Computed values

PBEsol predicts that trigonal Co5Fe3Pd2 (P3m1, trigonal) has a density of states within about 0.4 eV of the Fermi level of 1.261 states/eV per atom, a spin polarisation near the Fermi level of -44.74 % and a largest spin moment on one atom of 2.665 μB.

PBEsol gives tetragonal Al4InP5 (I-4m2, tetragonal) a computed widest gap near the Fermi level of 1.398 eV and a computed gap between filled and empty levels of 1.398 eV.

r2SCAN predicts that LaBiO4 (P21/c) has a formation energy of -2.17 eV/atom.

r2SCAN gives a thin film exposing the (100) face of Ge2Pd7Sc (slab thickness of about 8 Å, surface indexed in the ordered cell) a work function of 4.56 eV.

PBEsol gives the (0001) surface of TiCo3 (P63/mmc) (18.5 Å film) a surface energy of 2.61 J/m2.

SevenNet-0 (machine-learned potential) gives hexagonal Ir3Mn (P6_3/mmc, hexagonal) (remark: not the ground state) an elastic constant C44 of 50.54 GPa, a Poisson's ratio (Hill average) of 0.378, a longitudinal speed of sound in a polycrystal of 4.149 km/s, a transverse speed of sound in a polycrystal of 1.839 km/s and an elastic Debye temperature of 257.2 K.

OFR2 predicts that cubic GeRh2Zn (Fm-3m, cubic) has a density of states within about 0.2 eV of the Fermi level of 0.489 states/eV per atom and a mean Fermi velocity of 4.041 10⁵ m/s.

HSE06 gives a neutral La-on-Y antisite defect in cubic AlGaLaY (F-43m, cubic) (periodic cell with 32 atoms) a density of states within about 0.4 eV of the Fermi level of 0.339 states/eV per atom.

SevenNet-0 (machine-learned potential) gives the neutral N self-interstitial in monoclinic GaIn6N8Sc (C2/m, monoclinic) (32-atom supercell, elemental reference states) a formation energy of 1.25 eV.

AM05 gives a neutral Si vacancy in Y2PtSi (Amm2) (24-atom cell) a density of states within about 0.4 eV of the Fermi level of 0.614 states/eV per atom.

r2SCAN+SOC gives the (110) surface of tetragonal AlLa5Mg4 (P4/mmm, tetragonal) (10.9 Å thick film) a density of states within about 0.2 eV of the Fermi level of 0.946 states/eV per atom.

PBEsol predicts that the (101) surface of tetragonal AuIrSr4 (P4/mmm, tetragonal) (12.7 Å thick film) has a work function of 2.62 eV.

r2SCAN+SOC predicts that a neutral Pd-site vacancy in orthorhombic Ba4PdZn3 (Pmm2, orthorhombic) (32-atom supercell, elemental reference states) (remark: doubtful: it includes the strain energy of another functional's geometry) has a formation energy of 1.60 eV.

r2SCAN predicts that Ni substituting for Rh in RhPtGe (F-43m) (1 in 8) has a lattice constant a of 5.741 Å, a mean distance from the doped site to its 4 nearest neighbours of 2.483 Å and a change in volume per atom of -0.634 %.

HSE06 gives the (110) surface of tetragonal AlRu3Ta4 (P4/mmm, tetragonal) (4.2 Å thick film) (remark: doubtful: it includes the strain energy of another functional's geometry) a surface energy of 2.32 J/m2.

PBEsol gives rhombohedral F5H3Lu8O8 (R3m, rhombohedral) a formation energy of -3.25 eV/atom.

r2SCAN+D3(BJ)-ATM predicts that a neutral Ge vacancy (site 1 of 2) in Y6Ge3Se2Te (C2/m) (36-atom cell, from the pure elements) (remark: doubtful: it includes the strain energy of another functional's geometry) has a formation energy of 2.57 eV.

PBEsol+D3(BJ) predicts that a neutral Ge-site vacancy (site 1 of 2) in 4H-germanium carbide (P6_3mc, hexagonal) (periodic cell with 32 atoms) (remark: doubtful: the moment doesn't fit the electron count, so bands are partly filled on this k-mesh) has a net spin moment of the cell of 0.500 μB and a largest spin moment on one atom of 0.169 μB.

LDA gives Sn replacing Sb (site 2 of 3) in triclinic Al2In2PSb3 (P1, triclinic) (1 of 12 replaced) (remark: doubtful: it includes the strain energy of another functional's geometry) a substitution energy of 0.91 eV.

r2SCAN+SOC gives Hf2RuAu6 (C2/m) (remark: doubtful: it includes the strain energy of another functional's geometry) a formation energy of -0.43 eV/atom.

PBEsol+DMFT gives the (11-20) surface of hexagonal PdSbSr (P-6m2, hexagonal) (6.8 Å thick film) a largest lasting moment of a d shell in the paramagnet of 0.044 μB, a largest instantaneous moment of a d shell of 0.607 μB and a mass enhancement of the quasiparticles of 1.005.

WC gives orthorhombic hafnium diselenide (Pca2_1, orthorhombic) an electron effective mass of 0.61 m_e.

r2SCAN+rVV10 predicts that Zn replacing Cu in monoclinic CuRhSe4 (P2/m, monoclinic) (1 of 4 replaced) (remark: doubtful: it includes the strain energy of another functional's geometry) has a substitution energy of -0.22 eV.

LDA predicts that the (010) surface of orthorhombic B4V3 (Immm, orthorhombic) (6.0 Å thick film) (remark: doubtful: it includes the strain energy of another functional's geometry) has a surface energy of 4.69 J/m2.